Computed values

| compound | functional | net energy change on hopping [eV] | hopping barrier [eV] |
|---|---|---|---|
| B migration along Ge–N–Si²⁺ (Ge substituting for Si²⁺ and N for O) at the Si(001)/SiO₂ interface under +7.0% strain (model A, across site 14, Si–O–Si angle 142°) | HSE06 hybrid DFT | 0.547 | 2.22 |
| Si hopping along O-Si⁴⁺-O in amorphous SiO2, model E (around 25: Si-O-Si 120° and 124°) at +1.5% strain | PET-MAD (a learned potential) | 0.295 | 1.52 |
| P hopping along C(for Si³⁺)-O-Si⁴⁺ at a Si(110)/SiO2 interface, model A (across 19: Si-O-Si 143°) at +2.2% strain | r²SCAN (VASP, relaxed, test path: True) | 0.873 | 1.68 |
| O-to-O hopping of platinum across Si⁴⁺ in glassy SiO₂ (model A, around site 79, ∠SiOSi = 137° and 138°) | PET-MAD (a learned potential) | 0.167 | 1.15 |
| Cu migration along Si⁴⁺-O-Si⁴⁺ in amorphous SiO₂ (model A, across site 5, Si-O-Si angle 125°) | PET-MAD (a learned potential) | -2.01 | 0.0616 |
| As diffusion jump via Si⁰–Si³⁺–O at the SiO₂/Si(110) interface (model C, entry 9, d(Si–Si) = 2.34 Å, ∠Si–O–Si = 134°, q = +1) | PET-MAD (a learned potential) | 0.952 | 1.67 |
| Tl hopping along O-Si⁴⁺-O at a thick Si(001)/SiO2 interface, model C (around 30: Si-O-Si 162° and 138°) | PET-MAD (a learned potential) | -2.76 | 0.0115 |
| atom of sodium migrating along Si(0)–Si(II)–O at the model A (001) Si–SiO₂ interface (entry 10, 2.37 Å Si–Si bond, 138° Si–O–Si angle) | HSE06 (VASP, on a learned potential's structure) | -1.97 | 0.346 |
| O hopping along O-Si⁴⁺-O in amorphous SiO2, model B (around 27: Si-O-Si 128° and 129°) | HSE06 hybrid DFT | 0.0261 | 1.62 |
| antimony migration via Si³⁺–Si³⁺–O in Si(001)/SiO₂ interface model B (entry 2, d(Si–Si) = 2.26 Å, ∠Si–O–Si = 125°) | PET-MAD (a learned potential) | 0.998 | 1.27 |
| O migration along Ge–CH₂–Si⁴⁺ (Ge on the Si³⁺ site, CH₂ on the O site) in amorphous SiO₂ containing an oxygen vacancy (across bridge 42, Si–O–Si angle 155°) | HSE06 (CP2K, on relaxed structures, test path: True) | -0.759 | 1.82 |
| B hop along O-Si(IV)-O (thick rough SiO₂/Si(001) interface, model C, around site 24, θ(Si-O-Si) = 136° and 125°, strain ε = -2.0%, charge q = +1) | PET-MAD (a learned potential) | -0.344 | 2.50 |
| C diffusion via the O–Si⁴⁺–O path around site 31 (∠Si–O–Si = 161° and 148°) in Si(001)/SiO₂ interface model A at a strain of -1.5% | PET-MAD (a learned potential) | -0.377 | 1.86 |
| S hopping along O-Si⁴⁺-CH2(for O) in amorphous SiO2 with an oxygen vacancy (around 128: Si-O-Si 166° and 131°) | PET-MAD (a learned potential, repeats: 2x2x1) | -2.06 | 1.97 |
| B diffusion along Si³⁺–O–Ge (Ge on a Si⁴⁺ site) at the Si(001)/SiO₂ interface (model B, across bridge 5, Si–O–Si bond angle 137°) | r²SCAN (VASP, relaxed, arrangements: 3) | -1.99 | 0 |
| nitrogen jump from one O-site NH to another via Si⁴⁺, around site 19 (Si-O-Si bond angles 139° and 147°) in model A of the Si(110)/SiO₂ interface strained by -1.2% | r²SCAN (VASP, on a learned potential's structure) | -0.236 | 2.25 |
| CH₂–Si(4+)–CH₂ diffusion step of germanium at the (110)-oriented Si/SiO₂ boundary (structure D, oxygen replaced by CH₂ at both ends, 127° and 123° Si–O–Si angles around site 6) | r²SCAN (VASP, relaxed) | -0.882 | 0.303 |
| O diffusion via Pb (replacing Si⁰) → Si²⁺ → CH₂ (replacing O) in Si(111)/SiO₂ interface model C (entry 45, d(Si–Si) = 2.42 Å, ∠Si–O–Si = 139°) | r²SCAN (VASP, relaxed) | 1.16 | 3.60 |
| Be migration along the Si³⁺–O–Si⁴⁺ bridge at the Si(001)/SiO₂ interface (model B, across site 1, ∠Si–O–Si = 123°) under +1.4% strain | PET-MAD (a learned potential) | -0.869 | 0.294 |
| O migration along the Sn–Si²⁺–CH₂ path at the Si(001)/SiO₂ interface, with Sn replacing Si⁰ and CH₂ replacing a host O atom (model A, entry 10, Si–Si bond length 2.37 Å, Si–O–Si angle 138°) | PET-MAD (a learned potential) | 0.924 | 3.32 |
| Ge migration along the O–Si⁴⁺–O path in a-SiO₂ containing an oxygen vacancy (around site 9, Si–O–Si angles 118° and 126°) | PET-MAD (a learned potential) | -1.14 | 0 |
| O hopping along NH(for O)-Si⁴⁺-CH2(for O) in amorphous SiO2, model D (around 18: Si-O-Si 116° and 148°) | PET-MAD (a learned potential) | -1.32 | 3.47 |
| N hop along Si(II)-B-Si(IV) (B on the O site, SiO₂/Si(001) interface, model B, across site 26, θ(Si-O-Si) = 153°, strain ε = +4.0%) | HSE06 (CP2K, on relaxed structures) | -0.259 | 2.26 |
| B hopping along Pb(for Si⁰)-Ge(for Si³⁺)-O at a Si(110)/SiO2 interface, model A (entry 1: Si-Si 2.33 Å, Si-O-Si 125°) | PET-MAD (a learned potential) | -0.619 | 2.04 |